crystal  space group  case  functional  remark  result
rutile (titanium(IV) oxide)  -  vanadium replacing Ti, charge -1, spin 1, about D2h symmetry, nucleus: V with 6 O at 2.00 to 2.01 Å, part of the defect and with the most spin  DD-PBE0 on HSE06 geometries  -  Voronoi spin population of the atom 1.750 electrons
4H-SiC  P63mc  N on C's site next to Si on C's site, 4H polytype, charge 0, spin 1/2, on the hexagonal site of C and the quasi-cubic site of C, about Cs symmetry, nucleus: C with 4 Si at 1.85 to 1.89 Å, 1.87 Å from the atom with the most spin, mean of 2 alike  r2SCAN on HSE06 geometries  this charge is never the stable one  Voronoi spin population of the atom 0.034 electrons
o-hafnium(IV) oxide  Pca2$_{1}$  La replacing Hf ($\mathrm{La_{Hf}}$), charge +2, spin 3/2, about C1 symmetry, nucleus: Hf with 7 O at 2.01 to 2.21 Å, 2.19 Å from the atom with the most spin  PBEsol on HSE06 geometries  a lower, rearranged state exists; the ground state is unsure; the defect's images may have set the spin's place; the electron may be partly the host's own  Voronoi spin population of the atom -0.015 electrons
monoclinic zirconium(IV) oxide  P2$_{1}$/c  defect pair of an O-site vacancy and La replacing Zr ($\mathrm{V_{O}}$–$\mathrm{La_{Zr}}$), charge +2, spin 1/2, on the O site with 3 Zr at a mean 2.09 Å, about C1 symmetry, nucleus: La with 7 O at 2.24 to 3.00 Å, part of the defect, 3.29 Å from the atom with the most spin  PBEsol on HSE06 geometries  -  Voronoi spin population of the atom -0.003 electrons
cubic yttrium sesquioxide  Ia$\bar{3}$  defect pair of F replacing O and F replacing O ($\mathrm{F_{O}}$–$\mathrm{F_{O}}$), charge +1, spin 1/2, about C1 symmetry, nucleus: Y with 6 O at 2.28 to 2.33 Å, 3.89 Å from the atom with the most spin  DD-PBE0 on HSE06 geometries  this charge is never the stable one  Voronoi spin population of the atom 0.089 electrons
elemental silicon  -  defect pair of Li in an interstitial position and a substitutional Au impurity ($\mathrm{Li_{i}}$–$\mathrm{Au_{Si}}$), charge -1, spin 1/2, about C1 symmetry, nucleus: Si with 4 Si at 2.36 to 2.37 Å, 3.86 Å from the atom with the most spin  DD-PBE0 on HSE06 geometries  -  Voronoi spin population of the atom 0.030 electrons
hafnium zirconate  Pc  defect pair of Sc replacing Hf and F replacing O ($\mathrm{Sc_{Hf}}$–$\mathrm{F_{O}}$), polar orthorhombic phase, Hf and Zr in alternate (001) planes, charge -1, spin 1/2, on the O site with 2 Hf and 1 Zr at a mean 2.11 Å, about C1 symmetry, nucleus: F with 1 Sc at 2.13 Å, 1 Hf at 2.24 Å and 1 Zr at 2.34 Å, part of the defect, 2.34 Å from the atom with the most spin  HSE  -  Voronoi spin population of the atom 0.012 electrons; p-projected spin magnetization within the atom's PAW sphere 0.001 electrons
sapphire (aluminum(III) oxide)  -  defect pair of F replacing O and Ca replacing Al ($\mathrm{F_{O}}$–$\mathrm{Ca_{Al}}$), charge +2, spin 1, about C1 symmetry, nucleus: Ca with 1 F at 2.10 Å and 5 O at 2.14 to 2.28 Å, part of the defect, 4.06 Å from the atom with the most spin  r2SCAN on HSE06 geometries  -  Voronoi spin population of the atom 0.026 electrons
zinc-blende SiGe  F-43m  Au on Si's site, an ordered alloy, charge 0, spin 1/2, about Cs symmetry, nucleus: Si with 4 Ge at 2.35 to 2.40 Å, 4.78 Å from the atom with the most spin  HSE  not the lowest state that a search found; the ground state is unsure; sensitive to the k-mesh  Voronoi spin population of the atom -0.011 electrons; net s-electron spin within the atom's projector augmented-wave sphere -0.001 electrons; p-projected spin magnetization within the atom's PAW sphere -0.005 electrons
wurtzite GaN  P63mc  Cd on Ga's site next to P on N's site, charge 0, spin 1/2, about Cs symmetry, nucleus: Cd with 3 N at 2.12 to 2.13 Å and 1 P at 2.42 Å, part of the defect, 2.42 Å from the atom with the most spin  r2SCAN on HSE06 geometries  -  Voronoi spin population of the atom 0.090 electrons
alpha-quartz silicon(IV) oxide  P3$_{2}$21  defect pair of interstitial O and Zr replacing Si ($\mathrm{O_{i}}$–$\mathrm{Zr_{Si}}$), charge +1, spin 1/2, about C1 symmetry, nucleus: Si with 4 O at 1.60 to 1.63 Å, 4.16 Å from the atom with the most spin  HSE  -  Voronoi spin population of the atom 0.000 electrons
gallium monophosphide  -  defect pair of H in an interstitial position and a Ga-site vacancy ($\mathrm{H_{i}}$–$\mathrm{V_{Ga}}$), charge -1, spin 1/2, about Cs symmetry, nucleus: P with 4 Ga at 2.36 to 2.38 Å, 3.8 Å from the atom with the most spin  PBEsol on HSE06 geometries  -  Voronoi spin population of the atom 0.038 electrons
rutile tin(IV) oxide  P4$_{2}$/mnm  defect pair of N replacing O and N replacing O ($\mathrm{N_{O}}$–$\mathrm{N_{O}}$), charge +2, spin 1, about C1 symmetry, nucleus: Sn with 4 O at 1.94 to 2.08 Å and 2 N at 2.12 to 2.41 Å, 2.12 Å from the atom with the most spin  HSE  -  Voronoi spin population of the atom 0.027 electrons; net s-electron spin within the atom's projector augmented-wave sphere 0.005 electrons; p-projected spin magnetization within the atom's PAW sphere 0.007 electrons; d-orbital spin population in the atom's PAW sphere 0.025 electrons; f-projected spin magnetization within the atom's PAW sphere 0.007 electrons
gallium monoarsenide  -  defect pair of antisite Ga on the As sublattice and C replacing As ($\mathrm{Ga_{As}}$–$\mathrm{C_{As}}$), charge 0, spin 1/2, about Cs symmetry, nucleus: Ga with 4 As at 2.45 to 2.46 Å, 6.17 Å from the atom with the most spin, mean of 2 alike  DD-PBE0 on HSE06 geometries  probably depends on the cell's size  Voronoi spin population of the atom 0.017 electrons
C  Fd-3m  Al on C's site next to O on C's site, charge -2, spin 1/2, about C1 symmetry, nucleus: C with 4 C at 1.53 to 1.55 Å, 2.33 Å from the atom with the most spin  r2SCAN on HSE06 geometries  -  Voronoi spin population of the atom 0.019 electrons
hexagonal lanthanum sesquioxide  -  Cu replacing La ($\mathrm{Cu_{La}}$), charge +1, spin 1/2, about C1 symmetry, nucleus: La with 7 O at 2.26 to 2.80 Å, 2.75 Å from the atom with the most spin  HSE  a lower, rearranged state exists  Voronoi spin population of the atom -0.005 electrons; p-projected spin magnetization within the atom's PAW sphere -0.001 electrons; d-orbital spin population in the atom's PAW sphere -0.002 electrons
β-trisilicon tetranitride  P6$_{3}$/m  Pd replacing Si ($\mathrm{Pd_{Si}}$), charge -3, spin 1/2, about C1 symmetry, nucleus: Si with 4 N at 1.65 to 1.77 Å, 3.22 Å from the atom with the most spin  r2SCAN on HSE06 geometries  -  Voronoi spin population of the atom 0.006 electrons
germanium  -  Cr in an interstitial position ($\mathrm{Cr_{i}}$), at the measured lattice, charge +1, spin 5/2, about Td symmetry, nucleus: Ge with 4 Ge at 2.43 to 2.51 Å and 1 Cr at 2.58 Å, 2.58 Å from the atom with the most spin, mean of 4 alike  PBEsol on HSE06 geometries  -  Voronoi spin population of the atom 0.074 electrons
ZrSiO4  I41/amd  F on O's site next to N on O's site, charge +1, spin 1/2, about Cs symmetry, nucleus: F with 1 Si at 1.66 Å and 2 Zr at 2.34 to 2.61 Å, part of the defect, 2.61 Å from the atom with the most spin  HSE  -  Voronoi spin population of the atom -0.001 electrons
hafnon (hafnium(IV) silicate)  -  defect pair of antisite Si on the Hf sublattice and B replacing Si ($\mathrm{Si_{Hf}}$–$\mathrm{B_{Si}}$), charge 0, spin 1/2, about C1 symmetry, nucleus: Si with 4 O at 1.59 to 1.66 Å, 3.13 Å from the atom with the most spin  DD-PBE0 on HSE06 geometries  a lower, rearranged state exists  Voronoi spin population of the atom 0.005 electrons
aluminium nitride  -  defect pair of Ti replacing Al and Ge replacing Al ($\mathrm{Ti_{Al}}$–$\mathrm{Ge_{Al}}$), charge +1, spin 1/2, about Cs symmetry, nucleus: Ti with 4 N at 1.95 to 2.11 Å, part of the defect and with the most spin  r2SCAN on HSE06 geometries  -  Voronoi spin population of the atom 0.840 electrons
wurtzite ZnO  P63mc  Ag on Zn's site next to Sn on Zn's site, charge +2, spin 1/2, about C1 symmetry, nucleus: Ag with 4 O at 2.03 to 2.51 Å, part of the defect and with the most spin  PBEsol on HSE06 geometries  -  Voronoi spin population of the atom 0.309 electrons